Calculated properties

| Crystal | Space group | System | Method | Result |
|---|---|---|---|---|
| BSb | - | two-dimensional (2D) nanosheet | LAK | lowest ω_opt(Γ) (< 0 if imaginary) 77.49 cm^-1 |
| AlIn2N4Y | I-4m2, #119 | - | PET-OMAD-S (machine-learned potential) | atomic volume 12.1 A^3/atom |
| ordered AlAs0.5Sb0.5 | R3m, #160 | under 2 GPa | PET-OMat-S (machine-learned potential) | polycrystalline shear modulus in the Voigt-Reuss-Hill approximation 31.66 GPa; VRH Young's modulus 81.63 GPa; elastic modulus C11 111.2 GPa; elastic modulus C12 42.23 GPa; elastic modulus C13 37.67 GPa; elastic modulus C33 123.4 GPa |
| CuBiS2 | P3m1 | - | DFT (PBEsol) | density of electronic states g(E) within roughly 0.2 eV on either side of the Fermi level 0.543 states/eV per atom; avg. Fermi velocity v_F 3.910 10⁵ m/s |